First-principles data

Calculations on SnGeSiS6 [No. 9] ((001) in-plane biaxial strain of -1%) with LAK (remark: doubtful) yield a harmonic average of the effective mass of holes over crystal directions of 1.337 mₑ. Calculations on Sr2OCl2 [Cmmm] (at 3 GPa) with DFT-PBE (remark: doubtful) yield a harmonic average of the effective mass of holes over crystal directions of 2.046 mₑ. With DFT-PBE, we obtain for ordered In0.5GaAl0.5O3 [No. 146] (-1.5% biaxial (0001) strain at constant perpendicular cell length) (remark: doubtful) a harmonic average of the effective mass of holes over crystal directions of 1.477 mₑ. Calculations on MgZnO2 [Cm] with DFT (LDA) yield a harmonic average of the effective mass of holes over crystal directions of 0.811 mₑ. With DFT (LDA), we obtain for ordered MoS0.5SeTe0.5 [No. 156] (+1.5% biaxial (0001) strain at constant perpendicular cell length) a harmonic average of the effective mass of holes over crystal directions of 0.904 mₑ. With DFT-PBEsol, we obtain for Li2PdSe2 [No. 71] (remark: doubtful: the gap is so narrow that the bands may be inverted) a harmonic average of the effective mass of holes over crystal directions of 0.716 mₑ. Calculations on ScBiAl2O6 [R3] (+3% biaxial strain in the (0001) plane, other dimensions held) with DFT (r2SCAN) yield a harmonic average of the effective mass of holes over crystal directions of 1.788 mₑ, a strain energy per atom of 27.26 meV per atom and an average in-plane normal stress (+ tensile, − compressive) of 13.57 GPa. With DFT-PBEsol, we obtain for InCu7O4 [No. 12] (remark: doubtful: the gap is so narrow that the bands may be inverted) a harmonic average of the effective mass of holes over crystal directions of 1.355 mₑ. Calculations on B1 PbS (+2.4% [001] uniaxial strain, lateral dimensions fixed) with DFT-PBE yield a harmonic average of the effective mass of holes over crystal directions of 0.122 mₑ. When unstrained PbS (Fm-3m) is measured, the hole mass is 0.1 m_e. Calculations on ScInGa2O6 [No. 146] with DFT-PBE (remark: doubtful) yield a harmonic average of the effective mass of holes over crystal directions of 2.005 mₑ. With DFT-PBE, we obtain for Si2N2O [No. 36] ((010) in-plane biaxial strain of +2.4%) a harmonic average of the effective mass of holes over crystal directions of 1.948 mₑ, a strain energy per atom of 12.73 meV per atom and an average in-plane normal stress (+ tensile, − compressive) of 7.008 GPa. With DFT-PBEsol, we obtain for Hf3ZrS8 [Amm2] a harmonic average of the effective mass of holes over crystal directions of 0.347 mₑ. With PBE+D3(BJ), we obtain for ordered AlTe0.5Se0.5 [No. 160] a harmonic average of the effective mass of holes over crystal directions of 0.327 mₑ, a G_H of 17.03 GPa, a Young's modulus E in the Hill approximation of 42.54 GPa, a C11 of 80.82 GPa and a C12 of 21.03 GPa. With GFN1-xTB (tight binding), we obtain for β-Si3N4 [P63/m] a harmonic average of the effective mass of holes over crystal directions of 1.701 mₑ. With DFT-PBE, we obtain for ordered ScGa0.5Al0.5O3 [No. 187] a harmonic average of the effective mass of holes over crystal directions of 1.163 mₑ. With DFT-PBEsol, we obtain for MgCdHF3 [No. 63] ((001) in-plane biaxial strain of +1%) (remark: doubtful) a harmonic average of the effective mass of holes over crystal directions of 2.563 mₑ.